Simulation summary

Formula	Space group	System	Functional	Remark	mh* (harmonic average over directions) [m0]
C6H9N3S2	P21	+1.2% biaxial strain in the (001) plane	r²SCAN+D3(BJ)-ATM	doubtful	9.027
BFO (BiFeO3)	P4mm	under uniaxial strain of -1.5% in the [100] direction	rev-vdW-DF2	doubtful	1.847